{"compound": "Ag2ZnIn2S5", "space_group": "#8", "method": "strained cells' levels (r2SCAN, without spin-orbit coupling)", "hole deformation potential [eV]": 2.4}
{"compound": "BaIn2Sb4", "space_group": "#62", "system": "temperature: 600, bands: hse06, carriers: holes, doping: 19", "method": "strained cells' levels (r2SCAN, without spin-orbit coupling)", "hole deformation potential [eV]": 1.3}
{"compound": "BeP2", "space_group": "#15", "method": "strained cells' levels (r2SCAN, without spin-orbit coupling)", "hole deformation potential [eV]": 3.0}
{"compound": "Li2ZnGeTe4", "space_group": "I-4", "method": "strained cells' levels (r2SCAN, without spin-orbit coupling)", "hole deformation potential [eV]": 1.2}
{"compound": "MgAl2SiN4", "space_group": "#31", "system": "temperature: 900, bands: hse06, carriers: holes, doping: 19", "method": "strained cells' levels (r2SCAN, without spin-orbit coupling)", "hole deformation potential [eV]": 3.6}
{"compound": "MgCdTe2", "space_group": "P-4m2", "method": "strained cells' levels (r2SCAN, without spin-orbit coupling)", "hole deformation potential [eV]": 2.0}
{"compound": "ZnAlBS4", "space_group": "#82", "method": "strained cells' levels (r2SCAN, without spin-orbit coupling)", "hole deformation potential [eV]": 1.1}
{"compound": "ordered GaSe0.75S0.25", "space_group": "#186", "method": "strained cells' levels (r2SCAN, without spin-orbit coupling)", "hole deformation potential [eV]": 3.2}
{"compound": "orthorhombic AgInS2", "method": "strained cells' levels (r2SCAN, without spin-orbit coupling)", "hole deformation potential [eV]": 2.7}
{"compound": "10H-SiC", "space_group": "#156", "method": "strained cells' levels (r2SCAN, without spin-orbit coupling)", "hole deformation potential [eV]": 4.1}
{"compound": "HfGeTe4", "space_group": "Cmc21", "method": "strained cells' levels (r2SCAN, without spin-orbit coupling)", "hole deformation potential [eV]": 2.0}
{"compound": "ordered Ga0.875Al0.125Sb", "space_group": "#216", "method": "strained cells' levels (r2SCAN, without spin-orbit coupling)", "hole deformation potential [eV]": 2.2}
{"compound": "YWB4", "space_group": "#55", "method": "strained cells' levels (r2SCAN, without spin-orbit coupling)", "hole deformation potential [eV]": 3.5}
{"compound": "GeBr2F2", "space_group": "C2/c", "method": "strained cells' levels (r2SCAN, without spin-orbit coupling)", "hole deformation potential [eV]": 0.8}
{"compound": "Zn2SiS4", "space_group": "#121", "method": "strained cells' levels (r2SCAN, without spin-orbit coupling)", "hole deformation potential [eV]": 0.6}
{"compound": "perovskite CaZrS3", "space_group": "Pnma", "method": "strained cells' levels (r2SCAN, without spin-orbit coupling)", "hole deformation potential [eV]": 2.5}
{"compound": "Mg2VN3", "space_group": "#36", "method": "strained cells' levels (r2SCAN, without spin-orbit coupling)", "hole deformation potential [eV]": 2.9}
{"compound": "YSc2N3", "space_group": "#164", "method": "strained cells' levels (r2SCAN, without spin-orbit coupling)", "hole deformation potential [eV]": 3.3}
{"compound": "AgCuZnSiTe4", "space_group": "I-4", "method": "strained cells' levels (r2SCAN, without spin-orbit coupling)", "hole deformation potential [eV]": 2.5}